First-principles data

Formula, Symmetry, Theory, Orientationally averaged effective hole mass (harmonic average) [m₀]
chalcopyrite BeCN2, I-42d, HSE, 0.549